formula & space group & theory & valence spin splitting [meV] & conduction spin splitting [meV] \\
\hline
Ba4 C2 Cu1 Na1 O10 & I$\bar{4}$2m & r2SCAN + SOC & 0.00 & 0.00 \\